Calculated properties

With DFT-PBE, we obtain for monoclinic MgZn5O6 (magnesium zinc oxide) in Cm a minimum first-shell distance around Zn of 2.000 Å and a maximum distance from Zn to its first-shell neighbors of 2.016 Å.

With DFT-PBE, we obtain for MgZnO2 in Cm a minimum first-shell distance around Zn of 1.998 Å and a maximum distance from Zn to its first-shell neighbors of 2.026 Å.